DFT results

formula & symmetry & case & method & energy relative to the unstrained structure [meV atom⁻¹] & uniaxial stress (tension positive) [GPa] \\
\hline
trigonal CdHgTe2 & P3m1 & uniaxial strain ε = +2.4% along [1-100] & Stillinger-Weber (force field) & 2.845 & 1.133 \\
orthorhombic TiIr3O8 & Cmmm & uniaxial strain ε = -1% along [001] & DFT-PBE & 1.166 & -3.444 \\